Calculated properties

amorphous La0.64Mg0.29Si0.07Ox by r²SCAN+rVV10 (remark: a learned potential made the glass; this method failed its lab check; its conductivities tend to be low) -> AF thermal conductivity at 600 K 0.868 W m⁻¹ K⁻¹
amorphous Al0.72Hf0.12Zr0.09Y0.07Ox by r²SCAN+rVV10 (remark: a learned potential made the glass; this method failed its lab check; its conductivities tend to be low) -> AF thermal conductivity at 600 K 1.37 W m⁻¹ K⁻¹
amorphous Nb0.73Ge0.27Ox by r²SCAN+rVV10 (remark: a learned potential made the glass; this method failed its lab check; its conductivities tend to be low) -> AF thermal conductivity at 100 K 0.354 W m⁻¹ K⁻¹, AF thermal conductivity at 150 K 0.470 W m⁻¹ K⁻¹, AF thermal conductivity at 200 K 0.549 W m⁻¹ K⁻¹, AF thermal conductivity at 250 K 0.606 W m⁻¹ K⁻¹, AF thermal conductivity at 400 K 0.704 W m⁻¹ K⁻¹, AF thermal conductivity at 500 K 0.737 W m⁻¹ K⁻¹
amorphous La0.51Ta0.49Ox by r²SCAN+rVV10 (remark: a learned potential made the glass; this method failed its lab check; its conductivities tend to be low) -> AF thermal conductivity at 100 K 0.379 W m⁻¹ K⁻¹, AF thermal conductivity at 150 K 0.495 W m⁻¹ K⁻¹, AF thermal conductivity at 200 K 0.577 W m⁻¹ K⁻¹, AF thermal conductivity at 250 K 0.636 W m⁻¹ K⁻¹, AF thermal conductivity at 400 K 0.731 W m⁻¹ K⁻¹, AF thermal conductivity at 500 K 0.760 W m⁻¹ K⁻¹
amorphous silicon-oxygen (33.3 at.% Si and 66.7 at.% O) by r²SCAN+rVV10 (remark: a learned potential made the glass; this method failed its lab check; its conductivities tend to be low) -> AF thermal conductivity at 600 K 1.21 W m⁻¹ K⁻¹
amorphous Sn–Sb–Se (7 at.% Sn, 55 at.% Sb and 38 at.% Se) by r²SCAN+rVV10 (remark: a learned potential made the glass; this method failed its lab check; its conductivities tend to be low) -> AF thermal conductivity at 600 K 0.185 W m⁻¹ K⁻¹
amorphous Ta65Hf35 oxide by r²SCAN+rVV10 (remark: a learned potential made the glass; this method failed its lab check; its conductivities tend to be low) -> AF thermal conductivity at 600 K 0.820 W m⁻¹ K⁻¹
amorphous Si0.696C0.109N0.196:H (8 at.% H, 2.535 g/cc) by r²SCAN+rVV10 (remark: a learned potential made the glass; this method failed its lab check; its conductivities tend to be low) -> AF thermal conductivity at 100 K 0.410 W m⁻¹ K⁻¹, AF thermal conductivity at 150 K 0.583 W m⁻¹ K⁻¹, AF thermal conductivity at 200 K 0.694 W m⁻¹ K⁻¹, AF thermal conductivity at 250 K 0.765 W m⁻¹ K⁻¹, AF thermal conductivity at 400 K 0.869 W m⁻¹ K⁻¹, AF thermal conductivity at 500 K 0.899 W m⁻¹ K⁻¹
amorphous Zr0.5Nb0.35Ti0.15Ox by r²SCAN+rVV10 (remark: a learned potential made the glass; this method failed its lab check; its conductivities tend to be low) -> AF thermal conductivity at 600 K 1.16 W m⁻¹ K⁻¹
amorphous Sb13Se48Te39 by r²SCAN+rVV10 (remark: a learned potential made the glass; this method failed its lab check; its conductivities tend to be low) -> AF thermal conductivity at 600 K 0.152 W m⁻¹ K⁻¹
amorphous Ti0.68Nb0.32Ox by r²SCAN+rVV10 (remark: a learned potential made the glass; this method failed its lab check; its conductivities tend to be low) -> AF thermal conductivity at 100 K 0.475 W m⁻¹ K⁻¹, AF thermal conductivity at 150 K 0.685 W m⁻¹ K⁻¹, AF thermal conductivity at 200 K 0.835 W m⁻¹ K⁻¹, AF thermal conductivity at 250 K 0.943 W m⁻¹ K⁻¹, AF thermal conductivity at 400 K 1.12 W m⁻¹ K⁻¹, AF thermal conductivity at 500 K 1.18 W m⁻¹ K⁻¹
amorphous Al0.71P0.29Ox by r²SCAN+rVV10 (remark: a learned potential made the glass; this method failed its lab check; its conductivities tend to be low) -> AF thermal conductivity at 100 K 0.465 W m⁻¹ K⁻¹, AF thermal conductivity at 150 K 0.692 W m⁻¹ K⁻¹, AF thermal conductivity at 200 K 0.862 W m⁻¹ K⁻¹, AF thermal conductivity at 250 K 0.988 W m⁻¹ K⁻¹, AF thermal conductivity at 400 K 1.20 W m⁻¹ K⁻¹, AF thermal conductivity at 500 K 1.27 W m⁻¹ K⁻¹
amorphous Si0.55P0.3K0.15Ox by r²SCAN+rVV10 (remark: a learned potential made the glass; the cells have voids; this method failed its lab check; its conductivities tend to be low) -> AF thermal conductivity at 600 K 0.767 W m⁻¹ K⁻¹
amorphous Si68H20N12 at 2.412 g/cm³ by r²SCAN+rVV10 (remark: a learned potential made the glass; this method failed its lab check; its conductivities tend to be low) -> AF thermal conductivity at 600 K 0.741 W m⁻¹ K⁻¹
amorphous As–Te (27 at.% As and 73 at.% Te) by r²SCAN+rVV10 (remark: a learned potential made the glass; this method failed its lab check; its conductivities tend to be low) -> AF thermal conductivity at 600 K 0.131 W m⁻¹ K⁻¹
amorphous Zr0.36Al0.26Nb0.23Y0.15Ox by r²SCAN+rVV10 (remark: a learned potential made the glass; this method failed its lab check; its conductivities tend to be low) -> AF thermal conductivity at 600 K 1.18 W m⁻¹ K⁻¹